DFT results

At the PET-OMat-S+D3(BJ) (machine-learned potential) level, Mg₃O₄Zn (Pmmm) ((100) plane strained biaxially by -1%) shows a strain-induced change in total energy of 2.263 meV atom⁻¹ and a mean in-plane stress (negative in compression) of -3.835 GPa.
At the PET-OMat-S (machine-learned potential) level, AlC₂GeMo₄ (P6̄m2) (fixed Nb₄AlGeC₂ cell) shows a bulk modulus B of 110 GPa.
According to GGA-PBEsol, AgCo (R3̄m) (remark: doubtful) has a MCA energy (positive for easy-axis anisotropy) of -0.100 meV atom⁻¹.
At the r2SCAN meta-GGA level, Cu₄Pb₂SSeTe₄ (Cm) shows a volume per atom of 27.4 Å³ per atom.
At the GGA-PBEsol level, CaLaIrAu (Amm2) shows a ΔHf of -0.64 eV per atom.
At the GGA-PBEsol level, HfPtS₄ (I4₁md) shows a ΔHf of -0.72 eV per atom.
According to r2SCAN+rVV10, FeC4O4 (Ibam) has a cell parameter a of 6.614 angstrom, a length of lattice vector b of 13.61 angstrom, a length of lattice vector c of 5.425 angstrom, a mass density of 2.284 g/cm3 and an average nearest-neighbor distance ⟨dNN⟩ of 1.223 angstrom.
At the evGW0@r2SCAN level, W2MoSe6 (P-6m2) (-0.75% biaxial strain in the (0001) plane) shows a calculated electronic band gap of 1.54 eV.
According to WC, CoF₆GaRb (P3̄1m) has a magnetic moment of 0.36 Bohr magnetons per atom.
At the vdW-DF-cx level, AgCu₅Ru₂ (P3m1) (+3% axial strain in the [0001] direction) shows a N(E) within ~0.2 eV of EF of 0.799 states/eV per atom.
According to r2SCAN meta-GGA, Pb₄PdPt (P4/mmm) has a mass density of 12.20 g/cm3, an average nearest-neighbor distance ⟨dNN⟩ of 2.923 angstrom, a cell parameter a of 4.779 angstrom, a length of lattice vector c of 6.739 angstrom and an average distance from the Pb site to its 4 nearest neighbors of 2.924 angstrom.
At the GGA-PBEsol level, Al₄AsB₂N₄P (Cm) (remark: doubtful) shows a static dielectric constant of 11.6.
At the GGA-PBEsol level, B3AlP3As (Pmm2) shows a N(E) within ~0.2 eV of EF of 0.101 states/eV per atom, a GH of 83.44 GPa, a Young's modulus (Voigt–Reuss–Hill average) of 206.5 GPa, a Poisson's ratio (Hill) of 0.237, an empirical Vickers hardness estimate of 12.60 GPa and an isotropic aggregate VP of 8.470 km/s.
According to GGA-PBEsol, IrPd₃Y₂ (R3̄m) has a ΔHf of -0.76 eV per atom.
At the r2SCAN meta-GGA level, BaSb4O6 (P4/mmm) shows a N(E) within ~0.4 eV of EF of 0.125 states/eV per atom.
According to HSE06 hybrid DFT, MgN₄Zr₃ (Pm3̄m) has a ΔHf of -1.70 eV per atom.